DFT results

[r²SCAN+rVV10] hydroxylated β-Ga₂O₃(010) with 5.8 terminal and 5.8 bridging OH/nm², reaction O-H* + ZrCp(NMe2)3 → O-Zr(C5H5)(NMe2)2* + HNMe2 (first ligand exchange), surface cell area 1.37 nm²: Zr–O distance for the bond formed in the reaction, in the product = 1.96 Å
[r²SCAN+rVV10] α-cristobalite SiO2(101) with 4.9 single silanols per nm², reaction O-Zr(NEtMe)3* + OH → O-Zr(NEtMe)2(OH)* + NEtMe (ligand's substitution by a radical; following O-H* + Zr(NEtMe)4 → O-Zr(NEtMe)3* + HNEtMe; the grafted Zr is bonded to one O and one OH of the surface), 1.63 nm² cell: Zr–O distance for the bond formed in the reaction, in the product = 2.03 Å